Crystal & Space group & System & experiment & Method & Remark & Formation energy [eV per atom] \\
\hline
Cs2TeBr5Cl & I4mm & - & - & r²SCAN & doubtful: it includes the strain energy of another functional's geometry & -1.40 \\
BiSbSeTe$_{2}$ & R3m, no. 160 & - & - & PBE+D3 & doubtful: it includes the strain energy of another functional's geometry & -0.24 \\
CGeSi$_{4}$ & Imm2, no. 44 & - & - & PET-OMat-S (machine-learned potential) & - & 0.25 \\
In$_{6}$Te$_{2}$Se$_{3}$S & Cm, no. 8 & 2D slab, 1 monolayer & - & PBE+D3(BJ) & - & -0.36 \\
Th$_{2}$Zn & I4/mcm, no. 140 & - & - & PET-MAD-S 1.6 (machine-learned potential) & - & -0.25 \\
Pb$_{2}$Bi$_{2}$Te$_{5}$ & Cm, no. 8 & - & Pb2Bi2Te5 (P-3m1): formation enthalpy -225 kJ/mol & PBE & doubtful: it includes the strain energy of another functional's geometry & -0.28 \\
CsH$_{2}$PO$_{4}$ & P2$_{1}$/m, no. 11 & - & formation enthalpy -374 kcal/mol, or -2.027 eV/atom (298 K) & PBEsol & - & -1.93 \\
WMoSe$_{4}$ & Pmma, no. 51 & 2D slab, 1 monolayer & - & LDA+SOC & doubtful: it includes the strain energy of another functional's geometry & -0.55 \\
LaNiSnH$_{2}$ & P6$_{3}$/mmc, no. 194 & - & - & MACE-MPA-0 (machine-learned potential) & - & -0.63 \\
HfZrSeS$_{5}$ & Pm, no. 6 & 2D slab, 1 monolayer & - & LDA & doubtful: it includes the strain energy of another functional's geometry & -1.41 \\
ScInN$_{2}$ & Pmmn, no. 59 & - & - & PW91 & doubtful: it includes the strain energy of another functional's geometry & -0.81 \\
HfTiSi4 & F222 & - & - & PBEsol & - & -0.62 \\
TiO$_{2}$ & P6$_{2}$22, no. 180 & - & TiO2 (phase not stated): formation enthalpy -939.7 kJ/mol (298.15 K) & MS2 & doubtful: it includes the strain energy of another functional's geometry & -2.99 \\
B2 CoAl & Pm$\bar{3}$m, no. 221 & - & formation enthalpy -26.4 kcal/mol, or -0.572 eV/atom (CsCl type) & PBE & doubtful: it includes the strain energy of another functional's geometry & -0.58 \\
Cs$_{3}$Mg$_{3}$Br$_{7}$Cl$_{2}$ & C2/m, no. 12 & - & - & SevenNet-0 (machine-learned potential) & - & -1.83 \\
HfNb3N4 & Pm-3m & - & - & PBEsol & - & -1.39 \\
Fe$_{4}$Ni & Fmmm, no. 69 & - & - & PBEsol & doubtful: it includes the strain energy of another functional's geometry & 0.03 \\
Al$_{2}$InNP$_{2}$ & Pm, no. 6 & - & - & TPSS & doubtful: it includes the strain energy of another functional's geometry & -0.46 \\
Sn$_{2}$Pb$_{6}$Se$_{5}$TeS$_{2}$ & Pm, no. 6 & - & - & PBEsol & - & -0.48 \\
Ta$_{3}$Nb$_{3}$Sn$_{2}$ & Pmm2, no. 25 & - & - & PBE & doubtful: it includes the strain energy of another functional's geometry & -0.08 \\
Ti$_{2}$CN & R$\bar{3}$m, no. 166 & - & - & PBEsol & - & -1.48 \\
ZrTiO$_{4}$ & I$\bar{4}$m2, no. 119 & - & ZrTiO4 (Pbcn): formation enthalpy -2024.1 kJ/mol (298 K) & MACE-MPA-0 (machine-learned potential) & - & -3.33 \\
Cs9K3In2As6 & Pm & - & - & r²SCAN+D3(BJ)-ATM & doubtful: it includes the strain energy of another functional's geometry & -0.57 \\
Hf$_{2}$ZrS$_{6}$ & C2/m, no. 12 & - & - & RPBE & doubtful: it includes the strain energy of another functional's geometry & -1.57 \\